Computed values

| Crystal | Symmetry | Case | Theory | Remark | Result |
|---|---|---|---|---|---|
| Al₂Au | Fm-3m | S bound to the Al vacancy, S coordination: 4 Au + 6 Al, vacancy E_f included, S ref.: H₂S with H₂ evolved, Al ref.: pure element | PBEsol on rescaled r2SCAN geometries | not checked against measurements | solution energy (without zero-point energy) 1.69 eV; solution energy (with zero-point energy from r2SCAN) 1.59 eV |
| an extra Ni atom in amorphous TiO2 | - | charge +2, Fermi level at mid-gap, mean over cells' lowest sites | HSE06 on r2SCAN geometries | not checked against measurements; a learned potential made the glass | solution energy (against a free Ni atom) -5.87 eV |
| an extra Co atom in amorphous Ge2As3Se5 | - | charge +3, Fermi level at mid-gap, mean over cells' lowest sites | DD-PBE0 on r2SCAN geometries | not checked against measurements; a learned potential made the glass; the guest binds to a flaw of the glass in some cells; charge or spin leaves the guest in some cells | solution energy (against a free Co atom) -2.10 eV |
| MoSi₂ | I4/mmm | antimony at an interstitial site | optB86b-vdW on r2SCAN geometries | not checked against measurements; may not be converged with the cell's size; it pushes an atom of Si off its site | solution energy (against bulk Sb) 7.15 eV |
| Al₃Nb | I4/mmm | Cl bound to the Nb vacancy, Cl neighboring 8 Al, incl. Nb vacancy formation, μ_Cl from Cl₂(g), μ_Nb from pure Nb | r2SCAN+rVV10 on rescaled r2SCAN geometries | not checked against measurements | solution energy (without zero-point energy) 3.09 eV; solution energy (with zero-point energy from r2SCAN) 3.11 eV |
| NbSi2 | P6222 | Mg on Nb's site | PBEsol on r2SCAN geometries | not checked against measurements | solution energy (against bulk Mg and bulk Nb) 2.86 eV |
| TiB₂ | P6/mmm | tin at an interstitial site | RPBE on r2SCAN geometries | not checked against measurements; may not be converged with the cell's size; it pushes an atom of B off its site | solution energy (against bulk Sn) 13.61 eV |
| a-SiOₓ (x = 1.75, Si₄₀O₇₀ model) | - | one He atom, lowest-energy solute site in one amorphous cell, centred 3.08 Å from the nearest atom of the solute-free host, minimum solute–host separation r(He–O) = 3.10 Å | rev-vdW-DF2 on r2SCAN+rVV10 geometries | not checked against measurements; the glass is a bond-switching model | solution energy (from the free gas, negative if bound) -0.06 eV |